DFT results

At the r2SCAN+D4 level, AcOBr [P4/nmm] shows a net magnetization of 0.00 μB per atom.

According to r2SCAN+rVV10, LiAlTe2 [P-4m2] has a net magnetization of 0.00 μB per atom.

At the r²SCAN level, LiZn2GaO4 (lithium zinc gallium oxide) [Cmc21] shows a net magnetization of 0.00 μB per atom.

According to r²SCAN, MnP-type WP has a net magnetization of 0.00 μB per atom.

According to r²SCAN, beta1-NiZn has a net magnetization of 0.00 μB per atom.

At the r2SCAN+rVV10 level, Tl2ZnO2Cl4 [C2/m] shows a net magnetization of 0.00 μB per atom.

At the r2SCAN+rVV10 level, calcite-type GaBO3 [R-3c] shows a net magnetization of 0.00 μB per atom.

According to r²SCAN, ZnBeO2 (zinc beryllium oxide) [Pna21] has a net magnetization of 0.00 μB per atom.